## Ag2Ga2Te3S in C2
phonons at Γ and the response to a field (r2SCAN+rVV10) results
total (electronic + ionic) dielectric constant passed to AMSET: 11.6
effective PO phonon energy ħω_PO: 22 meV

## P10Si7Sr in #1
r2SCAN results
crystallographic density D_x: 2.69 g cm⁻³
formation energy with respect to competing phases: -5 meV/atom
atomisation energy per atom: 4.14 eV atom⁻¹

## AgAl3As2Se2 in #115
PBEsol, with HSE06's band energies results
n-type weighted mobility μ_n(m_d*/m_0)^(3/2): 60 cm² V⁻¹ s⁻¹
p-type weighted mobility μ_p(m_d*/m_0)^(3/2): 42 cm² V⁻¹ s⁻¹
μ_p in the basal plane of a uniaxial (tetragonal, trigonal or hexagonal) crystal: 58 cm² V⁻¹ s⁻¹
electron mobility μ_n parallel to c (tetragonal, trigonal or hexagonal symmetry): 820 cm² V⁻¹ s⁻¹
ambipolar carrier mobility: 102 cm² V⁻¹ s⁻¹

## cadmium stannate (Cd2SnO4) in #55
HSE06, on the structure from r2SCAN, of the electrons alone, at long wavelengths results
index of refraction calculated with HSE06: 2.089
HSE06 birefringence: 0.024